Computed values

## monoclinic Fe4K3S6 [C2/m]
DFT-PBEsol results
total magnetic moment per atom: 0.00 μB/atom

## orthorhombic I8InNb [Cmcm]
r²SCAN+rVV10 results
total magnetic moment per atom: 0.00 μB/atom